Within r2SCAN+rVV10, trigonal Mo2 S4 Se2 Ti1 (P3m1, #156) is found to have a mean Ti Bader volume of 9.3 Å³, a mean Mo Bader volume of 12.8 Å³, a mean Se Bader volume of 26.9 Å³ and a mean S Bader volume of 22.5 Å³.
Tutton salt Tl2Mg(SeO4)2·6H2O was studied in r2SCAN, where its mean Tl Bader volume equals 31.5 Å³, its mean Mg Bader volume equals 4.6 Å³, its mean H Bader volume equals 1.7 Å³, its mean Se Bader volume equals 8.7 Å³ and its mean O Bader volume equals 17.7 Å³.
Rb3Tl2I5 (C2/m) was studied in r2SCAN+rVV10, where its mean Rb Bader volume equals 30.3 Å³, its mean Tl Bader volume equals 34.9 Å³ and its mean I Bader volume equals 58.8 Å³.
cubic RuCd2H6 (ruthenium cadmium hydride) (Fm-3m, #225) was studied in r2SCAN, where its mean Ru Bader volume equals 14.6 Å³, its mean Cd Bader volume equals 15.6 Å³ and its mean H Bader volume equals 5.9 Å³.
monoclinic Tb2RuGe2 (terbium ruthenium germanide) (C2/m, #12) was studied in r2SCAN, where its mean Tb Bader volume equals 18.2 Å³, its mean Ru Bader volume equals 21.6 Å³ and its mean Ge Bader volume equals 22.8 Å³.
tetragonal RbTlCl2 (rubidium thallium chloride) (P4/mmm, #123) was studied in r2SCAN+rVV10, where its mean Rb Bader volume equals 24.7 Å³, its mean Tl Bader volume equals 28.7 Å³ and its mean Cl Bader volume equals 29.7 Å³.
orthorhombic PbBi3O7 (lead bismuth oxide) (C2221, #20) was studied in r2SCAN, where its mean Pb Bader volume equals 14.1 Å³, its mean Bi Bader volume equals 17.8 Å³ and its mean O Bader volume equals 14.4 Å³.
Within r2SCAN, V2Ru (I4/mmm) is found to have a mean V Bader volume of 10.8 Å³ and a mean Ru Bader volume of 18.0 Å³.
triclinic Pd4Cu5Ge (palladium copper germanide) (P-1, #2) was studied in r2SCAN, where its mean Pd Bader volume equals 15.6 Å³, its mean Cu Bader volume equals 11.3 Å³ and its mean Ge Bader volume equals 13.0 Å³.
Within r2SCAN, orthorhombic intermetallic CaLa2Au (Cmcm, #63) is found to have a mean Ca Bader volume of 19.1 Å³, a mean La Bader volume of 35.7 Å³ and a mean Au Bader volume of 40.7 Å³.
Within r2SCAN, Y2IrO6 (P42/mnm) is found to have a mean Y Bader volume of 12.6 Å³, a mean Ir Bader volume of 10.6 Å³ and a mean O Bader volume of 14.2 Å³.
Within r2SCAN, orthorhombic intermetallic WRh2Ir (Cmcm, #63) is found to have a mean W Bader volume of 12.7 Å³, a mean Rh Bader volume of 14.0 Å³ and a mean Ir Bader volume of 16.1 Å³.
Y2Au3InAl4 (P-4m2) was studied in r2SCAN, where its mean Y Bader volume equals 16.9 Å³, its mean Au Bader volume equals 34.1 Å³, its mean In Bader volume equals 24.9 Å³ and its mean Al Bader volume equals 9.7 Å³.
cubic Sr4NiRh3O12 (strontium nickel rhodium oxide) (Im-3m, #229) was studied in r2SCAN+U, where its mean Sr Bader volume equals 15.8 Å³, its mean Ni Bader volume equals 8.0 Å³, its mean Rh Bader volume equals 9.8 Å³ and its mean O Bader volume equals 11.9 Å³.
Within r2SCAN, cubic ordered Cd0.75Zn0.25O (P-43m, #215) is found to have a mean Cd Bader volume of 17.3 Å³, a mean Zn Bader volume of 11.1 Å³ and a mean O Bader volume of 14.3 Å³.
Within r2SCAN+rVV10, monoclinic NaScSn2Cl8 (sodium scandium tin chloride) (P2/m, #10) is found to have a mean Na Bader volume of 9.4 Å³, a mean Sc Bader volume of 9.7 Å³, a mean Sn Bader volume of 22.2 Å³ and a mean Cl Bader volume of 32.6 Å³.